RPBE//r2SCAN+rVV10 run on α-cristobalite SiO2 cut along the (101) plane and hydroxylated to 4.9 Q³ Si–OH groups per nm², etch step (*O)SiF3 + MeOH(g) → *OH + SiF3(OCH3)(g) (MeOH breaking the last Si-O back bond; once the site has reacted with 2 HF), simulation cell of 1.63 nm² (remark: not checked against measurements) finished: E_ads of the reactant (negative if bound) = -0.31 eV, E(separated products) − E(separated reactants) = -0.09 eV, rxn energy (sep. reactants → sep. products, best site found) = -0.16 eV, E(adsorbed products) − E(separated reactants) = 0.03 eV, desorption energy E_des of the volatile product = -0.12 eV
CCSD(T)//ωB97X-D3(BJ) run on the gas-phase dissociative electron attachment e⁻ + AsH(NMe2) → AsH + NMe2⁻ (remark: not checked against measurements) finished: thermochemical reaction threshold ΔE(0 K) = 1.81 eV
r2SCAN-D4//ωB97X-D3(BJ) run on reaction RhCl(CO)2(g) + Si2Cl6(g) → Rh(SiCl3)(CO)2(g) + SiCl4(g) (remark: not checked against measurements) finished: 298 K enthalpy of the transition structure for elementary step 1 of 2 on the singlet PES relative to infinitely separated reactants = -14.5 kJ/mol
r2SCAN + T-matrix and Boltzmann transport run on monoclinic hafnium oxide in P2_1/c, hydrogen incorporated on the oxygen sublattice, 3-fold O site, q = +1, 1e20 cm⁻³ defects, no phonon-carrier scattering, isotropic average (remark: this method missed its lab check on dopants that give free carriers; the defect's scattering is probably a little low; the host's anharmonic force constants fit less well than usual) finished: κ_L reduction at room temperature = 7.6 %, additional thermal resistivity at room temperature = 6.3 m K/kW